First-principles data

NiPdO2 (R-3m) | PBEsol | enthalpy of formation: -0.7 eV/atom
YNi4Tl (F-43m) | r²SCAN | enthalpy of formation: -0.2 eV/atom
Pb4O(PO4)2 (C2) | PBE | calculated direct band gap: 3.09 eV
Li2SiTeO6 (P-31c) | r2SCAN+rVV10 | average volume per atom: 10 Å³/atom